DFT results

Formula	Space group	Theory	Result
Ga2Zn2LaCa	P-3m1	r2SCAN meta-GGA	maximum ρλ over the transport axes 22.4 ×10⁻¹⁶ Ω m²
CaLaAu2	P21/m	r2SCAN meta-GGA	closest Au–Au contact distance 3.00 Å; Ca–Au nearest-neighbor distance 3.08 Å; La–Au nearest-neighbor distance 3.13 Å
IrCrAlO6	P42nm	r²SCAN+U	⟨V_Bader⟩(Al) 3.2 Å³; ⟨V_Bader⟩(Cr) 7.1 Å³; ⟨V_Bader⟩(Ir) 10.9 Å³; ⟨V_Bader⟩(O) 11.1 Å³
PdRuV6	Pm-3	r2SCAN meta-GGA	rigidity modulus 105 GPa; modulus of elasticity 273 GPa; Poisson's ratio 0.30; volumetric mass density 7.90 g/cm3; bulk modulus B 227 GPa; A_U 0.35